Relaxed structures from a DFT study of In on Hf's site near the interface of amorphous HfO2 on amorphous InGaZnO4

They can include metastable forms and reference structures, such as a clean host or a free molecule. Learned potentials proposed many of the starting structures, and made any amorphous part.

A periodic cell (Ga20Hf39In21O160Zn20, charge +1), relaxed in r2SCAN:
260
Lattice="11 0 0 0 11 0 0 0 26.3517" pbc="T T T"
O 7.909 1.1 0.058
O 6.064 8.394 0.125
In 1.727 9.294 0.259
O 4.4 5.683 0.423
O 5.209 0.076 0.465
Ga 0.797 4.334 0.689
O 3.454 8.253 0.653
O 10.293 5.572 0.796
Zn 5.222 2.022 1.007
In 9.605 2.089 0.954
O 0.201 7.923 1.107
O 7.655 9.807 1.506
Zn 6.959 7.48 1.611
O 7.17 5.418 1.68
In 4.846 9.562 1.825
In 1.881 1.026 1.921
O 0.696 2.809 1.948
In 9.696 9.514 1.87
O 0.74 10.271 1.864
O 1.803 5.354 1.955
Zn 7.266 0.607 2.065
O 3.639 2.155 2.198
Ga 8.986 5.505 2.213
In 3.643 6.582 2.181
O 8.765 7.454 2.308
O 6.598 2.416 2.377
Ga 0.67 6.781 2.492
O 9.251 0.848 2.69
O 9.214 3.662 2.651
O 5.347 7.741 2.793
O 3.208 10.446 2.832
Zn 2.95 3.787 2.886
Zn 6.199 4.209 2.94
O 2.014 7.829 3.117
O 5.85 10.852 3.4
O 4.498 4.893 3.462
O 10.454 5.929 3.61
Ga 1.63 9.614 3.593
Zn 4.242 0.945 3.716
In 0.093 3.839 3.783
Zn 8.144 2.44 3.861
O 10.332 9.276 3.936
O 1.229 0.615 4.1
O 7.652 5.989 4.534
In 9.109 7.598 4.525
In 10.195 0.366 4.614
O 1.986 4.006 4.566
In 5.772 7.189 4.767
Ga 6.836 10.387 4.856
O 6.769 3.281 5.029
O 3.659 6.815 4.982
O 7.282 8.655 4.991
O 8.17 0.686 5.241
O 10.21 2.637 5.207
O 3.74 1.75 5.391
O 2.067 9.434 5.448
In 3.634 4.8 5.566
Ga 7.263 4.816 5.902
In 2.027 0.635 6.102
Zn 5.429 2.171 6.078
Ga 2.998 8.015 6.157
O 5.972 0.104 6.338
O 5.632 5.596 6.33
O 9.928 7.526 6.468
O 10.973 10.757 6.511
O 4.761 8.481 6.722
Zn 0.391 8.814 6.786
Ga 10.645 3.069 6.95
Ga 7.742 0.997 7.095
O 0.08 4.783 7.439
O 8.339 4.911 7.401
O 1.823 7.454 7.438
Ga 4.883 10.151 7.486
O 1.009 1.942 7.629
O 3.271 4.495 7.596
Ga 9.768 6.115 7.587
O 6.467 2.27 7.712
Zn 5.561 6.971 7.721
O 3.148 10.737 7.717
O 9.198 2.186 7.77
Zn 1.744 5.626 8.11
O 8.469 10.616 8.076
In 10.409 0.417 8.456
O 7.205 7.288 8.671
In 7.813 3.481 8.935
O 0.605 9.569 8.852
O 5.757 10.422 9.058
Zn 2.026 2.288 9.197
Ga 4.197 4.54 9.278
O 4.519 6.445 9.256
O 10.284 6.709 9.32
In 7.572 9.206 9.258
Ga 2.39 10.011 9.271
Zn 5.514 1.405 9.454
O 3.941 2.689 9.587
O 3.66 8.912 10.007
O 6.106 4.481 10.06
O 2.43 5.391 10.142
Ga 10.91 8.366 10.085
O 2.173 0.483 10.305
O 7.194 1.97 10.283
O 10.117 0.97 10.424
In 6.333 6.61 10.53
Ga 3.169 7.149 10.55
O 9.059 3.986 10.577
O 9.281 9.07 10.603
Ga 9.673 5.707 10.755
O 1.353 2.768 10.995
O 1.412 7.914 11.075
O 6.508 8.773 11.099
Ga 4.94 9.851 11.11
O 5.09 0.678 11.324
In 8.334 0.661 11.364
Zn 0.663 0.612 11.577
In 3.414 1.834 11.601
O 8.207 6.463 11.563
Zn 6.778 3.344 11.722
Ga 1.729 4.426 11.674
O 0.025 5.242 11.906
O 4.567 6.73 11.889
O 3.491 3.906 12.241
In 9.928 3.238 12.425
In 8.581 8.476 12.55
O 0.278 9.956 12.554
O 4.256 9.402 12.783
O 7.966 2.196 12.878
Ga 4.499 5.224 12.919
Ga 1.074 8.346 12.956
O 8.079 10.521 13.036
O 10.777 1.553 13.229
O 6.234 4.543 13.222
O 2.682 0.969 13.34
O 10.394 7.511 13.322
Zn 7.794 5.79 13.485
O 2.009 6.694 13.458
Zn 5.532 8.214 13.471
O 1.094 3.907 13.627
O 7.233 7.566 13.837
O 9.326 4.663 13.92
Zn 10.284 10.704 13.974
Hf 0.21 5.762 14.126
Zn 3.346 10.305 14.187
Hf 1.462 2.095 14.452
Hf 7.458 1.029 14.616
O 4.285 5.551 14.741
O 1.875 8.863 14.734
O 5.739 2.322 15.049
Hf 2.988 7.145 15.274
O 4.702 8.243 15.298
O 8.973 10.918 15.411
O 0.66 0.244 15.488
Hf 5.651 4.266 15.494
O 8.492 2.397 15.739
O 6.117 10.908 15.702
O 2.939 2.634 15.78
O 1.645 5.655 15.836
O 10.173 6.16 15.87
O 0.334 2.647 16.066
In 9.14 4.354 16.091
O 3.449 10.73 16.099
O 7.19 5.244 16.334
Hf 4.532 1.369 16.515
Hf 10.017 1.191 16.589
Hf 5.738 9.184 16.743
Hf 1.31 9.739 16.709
O 7.438 8.235 16.947
O 2.382 7.881 17.139
O 10.787 8.327 17.141
O 4.921 3.962 17.245
Hf 1.811 3.407 17.418
Hf 0.555 6.447 17.406
O 10.82 4.397 17.511
O 5.019 7.471 17.884
O 10.447 10.662 17.881
O 5.815 1.479 18.07
Hf 6.667 6.308 18.144
Hf 9.021 8.867 18.11
O 9.34 2.023 18.323
O 3.332 2.146 18.251
O 2.189 10.329 18.363
O 2.051 5.168 18.539
O 5.088 9.948 18.573
O 7.955 10.498 18.639
O 8.207 4.629 18.7
O 0.924 2.332 18.883
Hf 3.503 8.56 19.02
Hf 5.133 3.196 19.172
O 8.109 7.268 19.151
Hf 10.143 3.713 19.279
O 10.607 6.083 19.298
O 5.675 5.301 19.557
Hf 9.596 0.507 19.68
Hf 2.491 0.882 19.727
O 1.64 7.814 19.703
Hf 6.277 0.284 19.79
O 9.957 8.839 19.985
O 8.483 4.806 20.144
O 6.788 2.524 20.189
O 4.504 1.306 20.39
Hf 1.41 5.822 20.376
O 0.452 0.205 20.605
O 4.241 7.621 20.631
O 2.964 9.968 20.629
O 9.643 2.296 20.805
O 4.058 3.837 20.778
Hf 9.306 6.768 20.82
O 0.411 4.129 20.873
O 8.08 0.228 21.006
Hf 0.765 9.156 21.063
O 5.979 9.913 21.448
O 2.239 1.99 21.47
Hf 4.649 5.714 21.528
Hf 7.626 3.498 21.735
O 0.158 7.053 21.747
Hf 0.352 2.258 21.946
O 7.962 7.817 21.863
O 2.564 5.964 21.99
O 6.504 5.185 22.156
Hf 4.117 2.353 22.336
Hf 4.171 9.235 22.253
Hf 7.885 9.777 22.421
O 8.957 5.337 22.504
O 2.07 8.711 22.606
O 10.077 9.559 22.563
O 4.041 0.239 22.846
O 6.215 2.478 22.86
O 5.088 7.355 23.037
O 4.16 4.292 23.202
O 8.802 2.769 23.263
O 0.587 0.804 23.471
Hf 7.19 6.687 23.455
Hf 1.549 6.97 23.455
O 0.466 3.397 23.564
O 8.505 0.054 24.05
O 7.168 8.74 24.095
O 3.264 2.129 24.32
Hf 9.666 4.422 24.29
Hf 10.399 10.385 24.391
O 0.113 5.991 24.545
O 3.997 9.258 24.483
O 6.122 0.336 24.567
Hf 7.343 2.005 24.576
O 2.964 6.343 24.708
Hf 4.131 0.239 24.874
O 5.914 5.856 24.864
O 8.583 6.337 24.946
O 0.62 8.6 24.89
Hf 1.19 2.038 25.025
Hf 3.945 4.337 25.167
Hf 4.612 7.417 25.299
O 8.128 3.719 25.463
O 5.518 3.079 25.754
Hf 10.159 7.249 25.813
Hf 7.263 10.021 25.776
O 10.813 0.741 25.949
O 10.658 3.295 25.898
O 9.279 9.189 25.875
O 2.2 3.694 26.003
O 2.394 0.358 26.122
Zn 6.712 4.77 26.278

A periodic cell (Ga20Hf39In21O160Zn20, charge +1), relaxed in r2SCAN:
260
Lattice="11 0 0 0 11 0 0 0 26.3517" pbc="T T T"
O 7.881 1.04 0.044
O 6.063 8.376 0.09
In 1.727 9.288 0.258
O 4.401 5.685 0.41
O 5.194 0.071 0.455
O 3.455 8.251 0.65
Ga 0.838 4.33 0.72
O 10.322 5.566 0.826
In 9.524 2.131 0.916
Zn 5.225 2.016 0.994
O 0.203 7.929 1.115
O 7.632 9.776 1.508
Zn 6.971 7.488 1.591
O 7.176 5.418 1.669
In 4.844 9.559 1.816
In 1.88 1.032 1.927
In 9.693 9.536 1.86
O 0.745 10.275 1.859
O 0.753 2.838 1.994
O 1.825 5.372 1.97
Zn 7.257 0.588 2.051
O 3.655 2.15 2.199
Ga 8.988 5.505 2.22
In 3.649 6.582 2.174
O 6.623 2.421 2.342
O 8.777 7.45 2.298
Ga 0.671 6.785 2.497
O 9.222 3.66 2.649
O 9.247 0.85 2.659
O 5.355 7.741 2.777
O 3.209 10.443 2.832
Zn 2.946 3.772 2.9
Zn 6.189 4.207 2.908
O 2.014 7.835 3.125
O 5.851 10.857 3.395
O 4.5 4.893 3.456
O 10.459 5.932 3.622
Ga 1.629 9.617 3.59
Zn 4.238 0.937 3.715
Zn 8.135 2.438 3.839
In 0.099 3.848 3.795
O 10.325 9.291 3.928
O 1.23 0.616 4.098
O 7.658 5.995 4.519
In 9.113 7.608 4.513
In 10.194 0.38 4.598
O 1.993 4.013 4.587
In 5.78 7.191 4.752
Ga 6.838 10.391 4.849
O 6.766 3.283 5.012
O 3.671 6.827 4.978
O 7.284 8.659 4.989
O 8.171 0.694 5.229
O 10.217 2.637 5.208
O 3.738 1.743 5.389
O 2.065 9.441 5.45
In 3.645 4.812 5.563
Ga 7.267 4.818 5.88
In 2.023 0.641 6.101
Zn 5.426 2.178 6.062
Ga 3.004 8.024 6.152
O 5.977 0.11 6.332
O 5.641 5.602 6.321
O 9.932 7.54 6.457
O 10.969 10.767 6.503
O 4.761 8.49 6.726
Zn 0.396 8.825 6.773
Ga 10.645 3.076 6.949
Ga 7.739 1.008 7.083
O 0.084 4.791 7.431
O 8.345 4.921 7.379
O 1.826 7.463 7.434
Ga 4.885 10.162 7.481
O 1.006 1.947 7.636
O 3.281 4.506 7.596
Ga 9.774 6.125 7.569
O 6.462 2.283 7.695
Zn 5.562 6.974 7.715
O 3.152 10.754 7.719
O 9.194 2.193 7.761
Zn 1.748 5.634 8.096
O 8.464 10.63 8.075
In 10.406 0.428 8.446
O 7.206 7.288 8.668
In 7.804 3.498 8.912
O 0.615 9.589 8.853
O 5.757 10.435 9.054
Zn 2.024 2.294 9.202
In 7.569 9.208 9.243
Ga 4.196 4.548 9.28
O 4.522 6.457 9.257
O 10.293 6.729 9.299
Ga 2.4 10.027 9.27
Zn 5.506 1.415 9.441
O 3.934 2.695 9.593
O 3.662 8.924 10.014
O 6.104 4.49 10.059
O 2.433 5.398 10.133
Ga 10.918 8.377 10.075
O 2.186 0.494 10.315
O 7.186 1.989 10.257
O 10.114 0.989 10.418
O 9.095 4.001 10.511
In 6.331 6.617 10.53
Ga 3.171 7.159 10.546
O 9.286 9.082 10.59
Ga 9.682 5.723 10.728
O 1.32 2.775 10.993
O 1.413 7.918 11.076
O 6.508 8.779 11.088
Ga 4.942 9.859 11.12
O 5.104 0.688 11.327
In 8.314 0.664 11.326
O 8.215 6.463 11.546
Zn 0.66 0.612 11.561
In 3.421 1.831 11.613
Zn 6.762 3.346 11.716
Ga 1.735 4.43 11.659
O 0.035 5.262 11.883
O 4.56 6.735 11.895
O 3.499 3.909 12.212
In 9.949 3.218 12.331
In 8.569 8.482 12.527
O 0.301 9.97 12.555
O 7.977 2.207 12.832
O 4.252 9.423 12.792
Ga 4.494 5.224 12.923
Ga 1.079 8.357 12.96
O 8.072 10.525 12.999
O 10.767 1.549 13.214
O 6.234 4.557 13.218
O 10.39 7.526 13.314
O 2.68 0.983 13.361
Zn 7.808 5.793 13.473
O 2.005 6.714 13.476
Zn 5.508 8.202 13.472
O 1.105 3.917 13.602
O 7.224 7.572 13.803
O 9.332 4.631 13.86
Zn 10.302 10.701 13.966
Hf 0.205 5.767 14.087
Zn 3.321 10.305 14.211
Hf 1.424 2.099 14.44
Hf 7.47 0.997 14.562
O 4.237 5.499 14.743
O 1.852 8.882 14.763
O 5.719 2.335 14.998
Hf 2.952 7.124 15.305
O 4.667 8.197 15.283
O 8.998 10.874 15.378
O 0.691 0.289 15.536
Hf 5.66 4.271 15.492
O 8.464 2.321 15.711
O 6.17 10.935 15.678
O 2.848 2.575 15.813
O 1.61 5.619 15.845
O 10.149 6.095 15.835
O 0.205 2.725 16.01
In 9.375 4.16 15.986
O 6.926 5.879 16.05
O 3.626 10.678 16.129
Hf 4.544 1.434 16.505
Hf 9.991 1.158 16.598
Hf 5.554 9.319 16.717
Hf 1.198 9.7 16.75
O 7.41 4.709 16.876
O 2.272 7.864 17.147
O 10.682 8.287 17.131
O 7.269 8.373 17.051
O 4.818 3.93 17.171
Hf 1.793 3.409 17.442
Hf 0.492 6.425 17.406
O 10.762 4.395 17.609
O 10.451 10.635 17.842
O 4.864 7.534 17.875
O 5.82 1.509 18.043
Hf 6.54 6.493 18.107
Hf 8.949 8.885 18.127
O 9.342 2.015 18.346
O 3.341 2.17 18.265
O 2.163 10.321 18.343
O 2.029 5.169 18.545
O 5.043 9.988 18.613
O 7.942 10.562 18.624
O 0.943 2.272 18.85
O 8.133 7.2 19.115
Hf 3.436 8.589 19.056
Hf 5.133 3.221 19.151
O 10.609 6.137 19.323
Hf 10.164 3.643 19.384
O 5.714 5.287 19.455
Hf 9.612 0.429 19.714
Hf 2.512 0.873 19.724
O 1.599 7.844 19.743
Hf 6.282 0.307 19.795
O 9.897 9.108 19.958
O 6.784 2.529 20.169
O 8.605 4.646 20.169
O 4.519 1.325 20.388
Hf 1.394 5.844 20.385
O 0.507 0.208 20.637
O 4.224 7.605 20.632
O 2.99 9.983 20.632
O 4.085 3.862 20.771
Hf 9.229 6.52 20.844
O 9.71 2.201 20.857
O 0.461 4.097 20.894
O 8.068 0.229 21.019
Hf 0.69 9.164 21.099
O 5.986 9.886 21.445
O 2.275 1.997 21.453
Hf 4.634 5.725 21.551
Hf 7.652 3.532 21.695
O 0.088 7.014 21.748
O 7.986 7.76 21.829
Hf 0.403 2.201 21.98
O 2.544 5.971 22.001
O 6.514 5.208 22.098
Hf 4.145 2.358 22.33
Hf 4.169 9.236 22.254
Hf 7.907 9.724 22.382
O 2.049 8.7 22.598
O 10.096 9.545 22.577
O 8.911 5.364 22.655
O 4.044 0.236 22.839
O 6.206 2.474 22.851
O 5.09 7.349 23.051
O 4.161 4.304 23.195
O 8.767 2.801 23.278
O 0.629 0.771 23.5
Hf 7.217 6.668 23.478
Hf 1.516 6.97 23.461
O 0.45 3.365 23.595
O 8.504 0.041 24.026
O 7.22 8.71 24.073
O 3.278 2.131 24.316
Hf 9.674 4.38 24.352
Hf 10.389 10.385 24.414
O 6.117 0.303 24.549
O 3.982 9.25 24.48
Hf 7.319 1.98 24.555
O 0.083 5.986 24.559
O 2.942 6.341 24.704
O 5.903 5.809 24.841
Hf 4.125 0.231 24.866
O 0.608 8.593 24.899
Hf 1.207 2.028 25.058
O 8.538 6.3 25.062
Hf 3.967 4.327 25.163
Hf 4.6 7.398 25.285
O 8.193 3.614 25.581
O 5.542 3.062 25.733
Hf 10.147 7.234 25.841
Hf 7.262 10.002 25.762
O 10.707 3.293 25.943
O 9.279 9.191 25.89
O 10.787 0.753 25.953
O 2.233 3.681 26.024
O 2.385 0.362 26.121
Zn 6.766 4.77 26.254

A periodic cell (Ga20Hf39In21O160Zn20, charge -1), relaxed in r2SCAN:
260
Lattice="11 0 0 0 11 0 0 0 26.3517" pbc="T T T"
O 7.907 1.019 0.06
O 6.089 8.369 0.104
In 1.76 9.284 0.244
O 4.439 5.685 0.44
O 5.212 0.074 0.468
Ga 0.911 4.335 0.713
O 3.478 8.241 0.674
In 9.555 2.16 0.872
O 10.4 5.581 0.887
Zn 5.263 2.014 0.997
O 0.233 7.948 1.124
O 7.64 9.765 1.534
Zn 7.006 7.484 1.598
O 7.21 5.411 1.695
In 4.874 9.557 1.819
In 9.718 9.568 1.845
O 0.772 10.286 1.842
In 1.903 1.04 1.883
O 0.798 2.855 1.993
O 1.874 5.375 1.979
Zn 7.293 0.594 2.053
O 3.68 2.152 2.186
Ga 9.024 5.508 2.235
In 3.674 6.591 2.202
O 8.814 7.452 2.298
O 6.646 2.422 2.357
Ga 0.682 6.77 2.481
O 9.288 0.845 2.62
O 9.25 3.656 2.643
O 5.393 7.745 2.787
O 3.224 10.443 2.818
Zn 2.968 3.76 2.912
Zn 6.204 4.214 2.921
O 2.009 7.834 3.135
O 5.862 10.866 3.391
O 4.511 4.891 3.469
O 10.481 5.933 3.642
Ga 1.633 9.627 3.568
Zn 4.243 0.933 3.702
Zn 8.148 2.467 3.843
In 0.125 3.85 3.788
O 10.346 9.312 3.915
O 1.237 0.647 4.072
O 7.677 6.034 4.536
In 9.141 7.63 4.509
In 10.199 0.405 4.57
O 2.01 4.031 4.592
In 5.814 7.242 4.773
O 3.704 6.873 4.95
Ga 6.848 10.426 4.852
O 6.764 3.338 4.99
O 7.319 8.702 4.989
O 8.167 0.745 5.206
O 10.216 2.657 5.195
O 3.741 1.757 5.362
O 2.08 9.479 5.425
In 3.653 4.865 5.557
Ga 7.265 4.856 5.89
Zn 5.413 2.225 6.042
In 2.018 0.672 6.075
Ga 3.015 8.062 6.123
O 5.967 0.147 6.321
O 5.646 5.655 6.328
O 9.933 7.556 6.459
O 10.963 10.776 6.464
O 4.761 8.541 6.72
Zn 0.403 8.835 6.762
Ga 10.642 3.097 6.941
Ga 7.714 1.054 7.076
O 0.075 4.813 7.419
O 8.336 4.958 7.388
O 1.824 7.469 7.37
Ga 4.861 10.219 7.481
O 1.008 1.968 7.594
O 3.28 4.556 7.574
Ga 9.77 6.15 7.585
O 9.182 2.225 7.744
O 6.451 2.347 7.657
Zn 5.539 7.019 7.736
O 3.12 10.786 7.704
O 8.424 10.637 8.014
Zn 1.734 5.665 8.101
In 10.379 0.414 8.388
O 7.164 7.362 8.689
O 0.594 9.572 8.804
In 7.79 3.529 8.905
O 5.705 10.53 9.059
Zn 1.99 2.316 9.194
Ga 4.179 4.604 9.266
O 4.479 6.513 9.264
O 10.246 6.729 9.32
In 7.515 9.287 9.272
Ga 2.353 10.073 9.266
Zn 5.445 1.495 9.489
O 3.897 2.764 9.594
O 6.077 4.549 9.997
O 3.621 8.981 10.007
O 2.36 5.49 10.093
Ga 10.876 8.398 10.061
O 7.174 1.998 10.213
O 2.134 0.533 10.307
O 10.142 0.952 10.329
O 8.956 4.05 10.604
In 6.278 6.689 10.561
Ga 3.115 7.223 10.565
O 9.248 9.1 10.558
Ga 9.569 5.777 10.782
O 1.314 2.856 10.94
O 1.363 8.005 11.086
O 6.42 8.865 11.083
Ga 4.872 9.959 11.115
In 8.389 0.771 11.328
O 4.99 0.793 11.357
Zn 0.632 0.619 11.593
Zn 6.769 3.461 11.643
Ga 1.631 4.523 11.611
O 8.127 6.557 11.581
In 3.308 1.951 11.672
O 10.958 5.331 11.893
O 4.5 6.82 11.895
O 3.37 4.033 12.213
In 9.813 3.366 12.516
In 8.569 8.511 12.52
O 0.145 9.983 12.595
O 7.851 2.25 12.808
O 4.177 9.556 12.801
Ga 4.41 5.309 12.934
O 8.037 10.566 12.941
Ga 0.993 8.394 13
O 10.603 1.562 13.056
O 6.148 4.599 13.134
O 2.38 1.093 13.327
O 1.966 6.734 13.421
O 10.331 7.555 13.399
Zn 5.47 8.395 13.492
O 0.905 3.919 13.639
Zn 7.593 5.937 13.825
O 7.173 7.77 13.842
O 9.197 4.82 13.894
Zn 10.005 10.836 13.888
Hf 0.155 5.801 14.171
Zn 3.167 10.453 14.151
Hf 7.058 1.132 14.468
Hf 1.137 2.128 14.554
O 5.16 2.112 14.696
O 1.848 8.903 14.724
O 4.261 5.518 14.754
Hf 3.011 7.164 15.231
O 8.636 0.18 15.343
Hf 5.682 4.045 15.321
O 4.709 8.292 15.323
O 0.46 0.281 15.51
O 7.467 2.786 15.507
O 10.405 2.657 15.633
O 5.933 10.896 15.739
O 1.651 5.745 15.763
O 6.991 5.451 15.927
O 2.452 2.584 15.992
In 8.991 4.24 16.011
O 10.188 6.005 15.962
O 3.181 10.848 16.07
Hf 4.474 1.322 16.526
Hf 9.829 1.032 16.62
Hf 1.353 9.766 16.72
Hf 5.878 9.065 16.771
O 7.614 8.166 16.899
O 4.869 3.559 17.027
O 2.457 7.871 17.126
O 10.859 8.251 17.127
Hf 0.623 6.361 17.393
O 0.174 4.205 17.604
Hf 1.995 3.361 17.784
O 5.178 7.413 17.86
O 10.561 10.593 17.863
O 5.897 1.349 18.042
O 8.464 4.616 17.963
Hf 6.951 6.156 17.952
Hf 9.141 8.765 18.152
O 9.302 1.949 18.31
O 3.476 2.017 18.388
O 2.277 10.205 18.405
O 2.298 5.24 18.628
O 5.144 9.864 18.564
O 8.065 10.439 18.558
O 1.037 2.014 18.906
Hf 3.603 8.425 18.984
Hf 5.298 3.098 19.094
Hf 9.932 3.762 19.169
O 5.935 5.034 19.199
O 8.226 7.186 19.158
O 10.66 6.07 19.278
Hf 9.725 0.424 19.696
O 1.703 7.779 19.724
Hf 6.359 0.2 19.753
Hf 2.589 0.738 19.773
O 10.034 8.935 20.004
O 6.916 2.41 20.159
Hf 1.438 5.794 20.381
O 4.643 1.202 20.45
O 8.735 4.73 20.5
O 4.303 7.461 20.629
O 0.562 0.134 20.686
O 0.5 4.052 20.734
O 3.07 9.845 20.655
O 9.716 2.22 20.77
O 4.288 3.8 20.767
Hf 9.31 6.628 20.873
O 8.165 0.121 20.958
Hf 0.835 9.087 21.07
O 2.35 1.977 21.447
O 6.04 9.837 21.465
Hf 4.651 5.656 21.644
Hf 7.651 3.477 21.674
Hf 0.443 2.275 21.835
O 0.184 7.005 21.761
O 7.969 7.768 21.847
O 2.56 5.878 22.041
O 6.561 5.185 22.126
Hf 4.207 2.287 22.313
Hf 4.236 9.181 22.265
Hf 7.957 9.714 22.4
O 2.124 8.645 22.64
O 10.112 9.504 22.606
O 4.075 0.175 22.854
O 6.236 2.415 22.876
O 8.978 5.569 22.854
O 5.114 7.323 23.097
O 4.194 4.256 23.219
O 8.77 2.851 23.269
O 0.629 0.809 23.454
O 0.455 3.391 23.519
Hf 7.281 6.661 23.518
Hf 1.554 6.93 23.478
O 8.544 0.071 24.026
O 7.289 8.698 24.114
O 3.321 2.09 24.312
Hf 9.726 4.386 24.345
Hf 10.441 10.406 24.377
O 4.018 9.223 24.52
O 6.155 0.278 24.565
Hf 7.356 1.959 24.564
O 0.114 5.998 24.616
O 2.984 6.309 24.726
Hf 4.157 0.206 24.875
O 5.931 5.77 24.855
O 0.635 8.605 24.903
Hf 1.239 2.045 24.986
Hf 4.047 4.308 25.188
O 8.51 6.309 25.249
Hf 4.631 7.375 25.312
O 8.284 3.562 25.63
O 5.614 3.04 25.735
Hf 7.301 9.99 25.779
O 10.829 0.802 25.932
O 10.791 3.329 25.923
Hf 10.165 7.25 25.874
O 9.326 9.234 25.92
O 2.303 3.667 26.019
O 2.408 0.347 26.107
Zn 6.897 4.801 26.244
